Calculated properties

1. monolayer NbOCl<sub>2</sub> in the NbOI<sub>2</sub> structure, at +2% biaxial strain, uniform polarization reversal at fixed lattice, s is the path length over all atoms: r²SCAN+rVV10 (remark: not checked against measurements) energy relative to the start at s = 0.06 Å 5.6 meV per 8-atom cell, energy relative to the start at s = 0.13 Å 43.6 meV per 8-atom cell, energy relative to the start at s = 0.2 Å 79.4 meV per 8-atom cell, energy relative to the start at s = 0.3 Å 35.9 meV per 8-atom cell, energy relative to the start at s = 0.39 Å 14.2 meV per 8-atom cell